crystal & case & method & remark & effective screening length [angstrom] \\
\hline
polar Pca2_1 ZrO$_2$(001) slab between the Ti faces of two TiN(111) electrodes shorted together & 8 cation planes thick, rock-salt TiN strained to fit the film, abrupt single-domain model, polarization counted from cubic fluorite, with 1/2 F added for each outermost cation at its top interface, at the bottom electrode & r2SCAN+rVV10 & this method missed its lab check; a band edge is near the Fermi level in r2SCAN+rVV10, so carriers may spill into the film; includes any change in the interface's bonding & 0.055 \\